When Bi2Mo3Te3 (space group #11) is calculated with r2SCAN+rVV10, the bulk modulus B is 30 GPa.
When ScH3 (space group #167) is calculated with HSE, the computed Eg^dir is 2.01 eV.
When Rb2GeCl6 (space group #225) is calculated with DD-RSH-CAM with spin-orbit coupling, the computed VBM–CBM gap is 5.22 eV.
We ran r2SCANh on CaAu2O4 (space group #88) and found that its enthalpy of formation is -1.19 eV per atom.
Measurements on VO (Fm-3m) find a formation enthalpy of -418 kJ/mol (298 K). We ran r2SCAN+U on VO (space group #12) and found that its enthalpy of formation is -2.10 eV per atom.
When Fe2Pd (space group Immm) is calculated with r²SCAN, the net spin moment is 2.13 Bohr magnetons per atom.
We ran HSE on In6MoO12 (space group #148) and found that its computed Eg^dir is 3.18 eV.
We ran r²SCAN on Ag3B5O9 (space group #19) (temperature: 300) and found that its κL along c at 300 K (r2SCAN-BTE) is 1.13 W/m·K.
When Li6Zn2In4Ga8Se12S5 (space group #164) is calculated with r2SCAN with independent particles and HSE06's gap, at long wavelengths, the zero-frequency birefringence at the independent-particle level is 0.023 and the zero-frequency IPA refractive index n(0) is 2.57.
We ran ensemble Monte Carlo (on r2SCAN's valleys corrected by HSE06) on Li2CaSe2 (space group P-3m1) (bands: hse06, direction: fastest, kelvin: 300, field: 100, length: 50) (remark: still rising where the simulation ends) and found that its peak electron drift velocity is 1.10 10⁷ cm/s.
We ran r2SCAN+rVV10 on SrCuPF (space group #129) and found that its bulk modulus B is 83 GPa.
When HfZrC2 (space group R-3m) is calculated with Meep, on r2SCAN, the wire-grid PER at 248 nm is 38.8 dB and the wire-grid transmission for the passed polarisation at 248 nm is 43 %.
We ran Boltzmann equation in the hybrid HSE06 on BeB4S7 (space group #5) (temperature: 300) and found that its directionally averaged HSE06 κL at 300 K is 46.1 W/m·K, its lattice contribution to the thermal conductivity at 300 K, minimized over direction (Boltzmann equation, HSE06 hybrid functional) is 42.51 W/m·K, its ratio of maximum to minimum directional lattice thermal conductivity at 300 K from the Boltzmann transport equation with HSE06 is 1.20, its phonon ⟨Γ/ω⟩ at 300 K (HSE06, BTE) is 0.37 % and its relative coherence contribution to the lattice thermal conductivity at 300 K (BTE, HSE06) is 0.36 %.
Measurements on NbC (cubic, Fm-3m) find a formation enthalpy of -33.6 kcal/mol. We ran r²SCAN on NbC (space group #194) and found that its enthalpy of formation is -0.57 eV per atom.
When Zr2ZnO (space group P63/mmc) is calculated with r²SCAN, the enthalpy of formation is -1.38 eV per atom.
We ran r²SCAN on MgTi5N6 (space group C2/m) and found that its ratio of the second-largest to the largest principal plasma energy is 0.84, its total solar absorptance of a smooth, flat surface is 38 %, its T_vis (daylight, 200 nm thick film) is 0.00 %, its LSPR quality factor −ε′/ε″ (λ = 555 nm) is 0.28, its reflectivity R(λ = 555 nm) is 30 % and its reflectance difference between polarizations at 555 nm is 6 points.
We ran HSE06+D3 on BaBiO2I (space group #62) and found that its net spin moment is 0.00 Bohr magnetons per atom.
We ran r²SCAN on Sc3Os3Ge2B (space group #62) and found that its theoretical density is 10.16 g/cc, its E_compound − E_competing phases is 124 meV atom⁻¹, its cohesive energy is 6.20 eV per atom and its density of states at the Fermi energy is 0.50 per eV per atom.
We ran r²SCAN on Na4Ca2O (space group #164) (remark: the magnetic order is undecided) and found that its largest local moment is 0.07 μ_B, its saturation magnetic polarisation Js is 0.05 T and its abs((N_↑ − N_↓)/(N_↑ + N_↓)) at EF is 18 %.
As measured, Y2O3 (cubic, Ia-3) has a mean surface energy of 1.66 J/m² (surface enthalpy). When the (12-32) surface of Y2O3 (space group R-3) is calculated with r²SCAN, the specific surface energy is 1.44 J/m2.
We ran r²SCAN on Mg2Rh3Be (space group #65) and found that its computed VBM–CBM gap is 0.00 eV.
We ran Boltzmann equation in r2SCAN on delafossite AuAlO2 (space group #166) (temperature: 300) and found that its average κL at 300 K (BTE, r2SCAN) is 38.87 W/m·K, its smallest eigenvalue of the κL tensor at 300 K (r2SCAN-BTE) is 35.23 W/m·K, its κL,max/κL,min at 300 K (r2SCAN, BTE) is 1.15, its r2SCAN BTE mode-averaged phonon linewidth normalized by frequency at 300 K is 0.79 % and its wave-like tunneling fraction of the lattice thermal conductivity at 300 K from the Boltzmann transport equation with r2SCAN is 0.39 %.
When K7NaPb2Ge6 (space group #205) (temperature: 300) is calculated with Boltzmann equation in PET-MAD, on a structure that the potential relaxed and DFT didn't, the average phonon thermal conductivity at 300 K from Boltzmann transport with an ML potential is 0.19 W/m·K, the κL along the highest-κL direction (BTE, MLIP, 300 K) is 0.19 W/m·K, the lattice contribution to the thermal conductivity at 300 K, minimized over direction (Boltzmann equation, ML interatomic potential) is 0.19 W/m·K, the lattice thermal conductivity anisotropy ratio κ_max/κ_min at 300 K (BTE, machine-learned potential) is 1.00, the average lattice thermal conductivity without isotope scattering at 300 K from the Boltzmann transport equation with a machine-learned interatomic potential is 0.19 W/m·K and the average fractional linewidth Γ/ω at T = 300 K from the phonon BTE with an ML potential is 7.21 %.
Experiment gives V2O5 (Pmmn) a band gap of 2.1 eV. We ran HSE on ζ-V2O5 and found that its computed VBM–CBM gap is 2.85 eV.
When InGaO3 (β-Ga2O3 type, C2/m) is measured, the band gap is 3.3 eV (approximate). When InGaO3 (space group #161) is calculated with an optimally tuned hybrid with spin-orbit coupling, the computed VBM–CBM gap is 3.94 eV.
When Co7ZnB4 (space group #38) is calculated with r²SCAN, the enthalpy of formation is -0.13 eV per atom.
When MnCrVO6 (space group #2) is calculated with r2SCAN+U, the theoretical density is 4.15 g/cc and the E_compound − E_competing phases is 43 meV atom⁻¹.
When Zn2AuInSn2Te8 (space group #81) is calculated with r2SCAN+rVV10, the V/N is 32.8 Å^3/atom.
We ran HSE on Cs2GeTe3 (space group C2/m) and found that its enthalpy of formation is -0.78 eV per atom.
When CrTiTaO6 (space group #149) is calculated with a learned potential, harmonic, on a structure that the potential relaxed and DFT didn't, the wavenumber of the lowest-lying q = 0 optical phonon computed with an ML potential (negative for an unstable mode) is 18 cm-1, the maximum phonon frequency at Γ from a machine-learned interatomic potential (no NAC) is 844 cm-1, the minimum phonon frequency over cell-doubling q-points with a machine-learned interatomic potential (negative values denote imaginary frequencies) is 46 cm-1, the imaginary soft-mode frequency from an ML potential (most negative value, 0 if none) is -39 cm-1 and the phonon ω_max (MLIP) is 875 cm-1.
We ran r2SCANh on HgZnSi2As3P (space group #1) and found that its computed Eg^dir is 1.90 eV, its computed fundamental gap including spin–orbit effects is 1.83 eV, its theoretical density is 5.49 g/cc and its E_compound − E_competing phases is 29 meV atom⁻¹.
When realgar (As4S4) (space group #14) is calculated with Boltzmann transport at a constant relaxation time (r2SCAN's bands fitted to HSE06's, with spin-orbit coupling), the peak thermoelectric power factor (PF) for electrons at 600 K with a constant relaxation time of 10 fs is 16.3 μW/(cm K²), the n-type PF_max (best axis, 600 K, τ = 10 fs) is 23.0 μW/(cm K²), the p-type PF_max (600 K, τ = 10 fs) is 13.8 μW/(cm K²), the doping-optimized p-type power factor along the most favorable axis at 600 K for a 10 fs scattering time is 19.9 μW/(cm K²), the conductivity mass for n-type doping of 10²¹ cm⁻³ at 600 K is 2.43 m_e and the Seebeck coefficient at 600 K and an electron concentration of 10²¹ cm⁻³ in the constant relaxation time approximation is -103 μV/K.